{"formula": "m-Hf0.5Zr0.5O2 (011) slab in vacuum (P21/c, 8 cation layers)", "case": "ordered in alternate Hf and Zr planes, surface peroxide formed by adding 1 O per face to a 38 Å² cell", "xc": "r2SCAN+rVV10", "remark": "not checked against measurements", "in-plane surface stress τ in the direction of the 5.11 Å cell vector (positive in tension) [N/m]": -1.18, "surface stress component perpendicular to the 5.11 Å axis (positive in tension) [N/m]": 2.15, "shear surface stress along the 5.11 Å cell edge (absolute value) [N/m]": 0.69}